First-principles data

| Crystal | System | Theory | Remark | E<sub>B</sub>(In 3d5/2) (adsorbate-free surface E<sub>vac</sub> = 0, calibrated to one experimental line) [eV] |
|---|---|---|---|---|
| AlN(10-10), with one OH on each top Al and one H on each top N | In atom (in C2H6In; bonded to 2 C, and to 2 O of the surface) of the adsorbed product of the step O-H* + InMe3 → O-InMe2* + CH4, coverage 1.08 per nm² | HSE06 ΔSCF on r2SCAN+rVV10 geometries | its lab check passed, but had no case like this; the surface is metastable, as it has a lower form; its calibration, in a metal, may not carry over; the product may have lower forms | 449.27 |
| Si<sub>0.5</sub>Ge<sub>0.5</sub>(100) surface with OH bound to the Si atom and H to the Ge atom of each dimer, on alternating sides of the row | In atom (in C2H6In; bonded to 2 C, and to O of the surface) of the adsorbed product of the step O-H* + InMe3 → O-InMe2* + CH4, coverage 0.82 per nm² | PBEsol ΔSCF on r2SCAN+rVV10 geometries | its lab check passed, but had no case like this; one random arrangement of the alloy; its calibration, in a metal, may not carry over; the product may have lower forms | 449.46 |